Computed values

Task: estimate the transition-state theory on r²SCAN+rVV10 (no better than guessing on published processes) result for the initial uptake of methoxo(methyl)bis(methylcyclopentadienyl)hafnium after the inhibitor trimethoxy(propyl)silane (100 Pa; a full layer wherever it stays) on clean tungsten (110) versus OH-terminated amorphous SiO2 (4.1 OH/nm²) (precursor at 10 Pa) (remark: this method missed its lab check on sticking probabilities; first steps on ideal surfaces, not a film's selectivity; one patch of a glass that a learned potential made; the reference surface relaxed to a lower form; the slab has a lower form; this approach missed its lab check on selectivity).
Answer: log10 uptake rate on W(110) minus log10 uptake rate on SiO2 at 150 °C -16.4